Calculated properties

Compound & Symmetry & System & Theory & Result \\
\hline
gold monosulfide (AuS) & #14 & temperature: 300 & r2SCAN+rVV10 & lattice thermal conductivity along the most conductive direction at 300 K (BTE, r2SCAN) 8.92 W/m-K; isotropic average of the lattice thermal conductivity tensor at 300 K without isotopic disorder (phonon Boltzmann equation, r2SCAN meta-GGA) 6.48 W/m-K; τ$_{4ph}$⁻¹/τ$_{tot}$⁻¹ for heat-carrying modes (r2SCAN-BTE, T = 300 K) 12.8 %; κ-weighted median phonon MFP (r2SCAN, BTE, 300 K) 48.8 nm; BTE-calculated LTC along the a axis at 300 K using r2SCAN 8.71 W/m-K; lattice thermal conductivity along the b axis at 300 K (BTE, r2SCAN) 3.90 W/m-K \\
Na₄CoGa₃O₈ & R-3m, no. 166 & - & r2SCAN+rVV10 & modulus of elasticity in shear 94 GPa; Young's modulus of elasticity 232 GPa \\
rhombohedral bismuth iodide & - & temperature: 300 & Boltzmann equation in r2SCAN+rVV10 & κ$_l$,avg (300 K, phonon BTE, r2SCAN) 0.51 W/m-K; lattice thermal conductivity along the least conductive direction at 300 K (BTE, r2SCAN) 0.33 W/m-K; ratio of the largest to the smallest principal lattice thermal conductivity at 300 K in r2SCAN with van der Waals interactions 1.9; mean phonon Γ/ω (r2SCAN+vdW, 300 K) 3.7 %; proportion of κ$_L$ due to wave-like phonon tunnelling at 300 K (Boltzmann equation, r2SCAN) 14.00 % \\
lithium metatitanate (Li$_2$TiO$_3$) & #15 & - & r2SCAN+U & modulus of elasticity in shear 98 GPa; Young's modulus of elasticity 236 GPa \\